Computed values

With r²SCAN on HSE06 geometries, we obtain for a defect pair of interstitial O and In-site Hf in bixbyite In$_{2}$O$_{3}$ (Ia-3) (charge 0, spin 1/2, on the In site with 6 O at a mean 2.19 Å, about C1 symmetry, nucleus: In with 6 O at 2.13 to 2.27 Å, 3.11 Å from the atom with the most spin) (remark: this charge is never the stable one; the isotropic part lacks core polarization) an isotropic hyperfine coupling constant a$_{iso}$ for ¹¹⁵In of -50.2 MHz and an anisotropic ¹¹⁵In hyperfine interaction constant b (A∥ = a + 2b) of -1.38 MHz.